First-principles data

When ordered Si0.5Sn0.5 (Cm, No. 8) (-1% (001) biaxial strain) is calculated with PBEsol, the V/N is 26 Å³ per atom.
We ran PET-OMat-S (machine-learned potential) on Zr2AlC MAX phase (P63/mmc, No. 194) and found that its V/N is 17 Å³ per atom.